First-principles data

Task: estimate the LAK on r2SCAN geometries result for GaSb (F-43m) with Te on 6.25% of the Sb sites (1.1×10²¹ cm⁻³) (periodic array of neutral dopants, at the undoped r2SCAN+rVV10 lattice, no spin-orbit coupling) (remark: not checked against measurements).
Answer: CBM-referenced L-valley energy of the dopant-free host 0.132 eV, dopant-induced change in the L-valley offset from the conduction band edge 0.048 eV, height of the valley at 0.81 of the Γ-to-X distance above the bottom of the conduction band in the pure host 0.467 eV and (EΔ − Ec)_doped − (EΔ − Ec)_undoped for the conduction valley at k = 0.81 ΓX 0.061 eV

Task: estimate the TASK on r2SCAN geometries result for SiGe (F-43m) with V on 6.25% of the Ge sites (1.5×10²¹ cm⁻³) (ordered alloy, periodic array of neutral dopants, at the undoped r2SCAN lattice, no spin-orbit coupling) (remark: not checked against measurements).
Answer: CBM-referenced L-valley energy of the dopant-free host 0.541 eV

Task: estimate the r²SCAN result for ZnTe:In (F-43m, [In] = 1.1×10²¹ cm⁻³, 6.25% of the Zn sublattice) (periodic array of neutral dopants, at the undoped r2SCAN+rVV10 lattice, no spin-orbit coupling) (remark: not checked against measurements; its carriers are neither clearly free nor bound).
Answer: CBM-referenced L-valley energy of the dopant-free host 0.355 eV

Q: What does TASK on r2SCAN geometries give for ZnTe:Al (F-43m, [Al] = 1.1×10²¹ cm⁻³, 6.25% of the Zn sublattice) (periodic array of neutral dopants, at the undoped r2SCAN+rVV10 lattice, no spin-orbit coupling) (remark: not checked against measurements)?
A: The CBM-referenced L-valley energy of the dopant-free host is 0.263 eV and the dopant-induced change in the L-valley offset from the conduction band edge is -0.028 eV.